Simulation summary

When InMe3 adsorbed on hydroxylated monoclinic HfO2(-111), with 2.3 terminal OH and 2.3 bridging OH per nm² (molecular adsorption, coverage 0.76 nm⁻²) is calculated with r²SCAN+rVV10, the shortest bond from adsorbate C to surface Hf is 2.41 Å, the shortest bond from adsorbate In to surface O is 2.22 Å, the largest change in In-C bond length on adsorption is 0.320 Å and the largest change in C-H bond length on adsorption is 0.016 Å.